Calculated properties

At the RPBE level, Cl diffusing along the Cu(111)/TiN(111) CSL interface (N termination) (domain-matched at 4:3 surface unit cells, 30° twist, TiN carrying strains of -2.4% and -2.4%) (remark: the same calculation in r2SCAN missed its lab check; an idealized interface) shows an E(substitutional Cl) − E(most stable Cl state there) of 0.29 eV and an energy of the Cl_Cu–V_Cu pair relative to the most stable Cl state there of 0.00 eV.